{"compound": "Ca3Zn2As4 (calcium zinc arsenide)", "space_group": "C2/m", "method": "r²SCAN", "V/N [Å3/atom]": 22.2}
{"compound": "Bi2CuSbS5", "space_group": "Cmc21", "method": "r2SCAN shifted to the HSE06 gap with spin–orbit coupling", "zero-frequency electronic refractive index": 3.69, "electronic dielectric constant": 13.6, "index of refraction at 589 nm": 4.28, "birefringence Δn at long wavelengths": 0.502, "birefringence at a wavelength of 589 nm": 0.498, "direct absorption onset at α = 1 μm⁻¹ [eV]": 1.03}
{"compound": "Cs2KTlF6 (cesium potassium thallium fluoride)", "space_group": "Fm-3m", "method": "r²SCAN", "compression modulus [GPa]": 35}
{"compound": "LiSc2I6 (lithium scandium iodide)", "space_group": "P-1", "method": "r2SCAN+rVV10", "electron mass 15° off the ab-plane normal [mₑ]": 1.1, "electron effective mass along a direction 20° from [1−10] [mₑ]": 1.9, "me* at 18° from a [mₑ]": 3.5}